* Au2Ga5, (001) thin film, ~10 Å thick, indexed on the ordered crystal's axes, outermost Au replaced by Hg: r2SCAN density of states within about 0.2 eV of the Fermi energy 0.366 states/eV per atom